C16H12CdCl2N4O2 (No. 15) by r2SCAN+rVV10 -> electron effective mass m* 6.70 m₀
C6H15CdN9O3 (No. 9) by r2SCAN+rVV10 -> E_hull 181 meV/atom, cohesive energy per atom 4.23 eV atom⁻¹, crystal density 2.07 g/cm^3
intermetallic Ca5Pd6Sn6 (No. 229) by r²SCAN -> ΔHf -0.78 eV atom⁻¹
yttrium scandium zirconium nitride (Y2ScZrN4) (No. 10) by r²SCAN -> hyperbolic spectral bandwidth Δ(ħω) 0.00 eV, average interband ε₂ between 800 and 2500 nm 0.89